First-principles data

| Formula | Symmetry | System | Method | Remark | Result |
|---|---|---|---|---|---|
| orthorhombic ZrSrO3 | Pnma | Al-for-Zr substitution | r2SCAN with HSE06 band edges | further charges may be stable | transition level above valence band (+2/0) 0.93 eV; transition level below conduction band (+2/0) 4.38 eV; transition level above valence band (0/-1) 1.14 eV; transition level below conduction band (0/-1) 4.18 eV |
| orthorhombic YPS | Pnma | Br-for-S substitution, 4c position, (x, y, z) = (0.49, 0.25, 0.69) | DD-RSH-CAM | - | transition level above valence band (+1/0) 0.85 eV; transition level below conduction band (+1/0) 0.01 eV |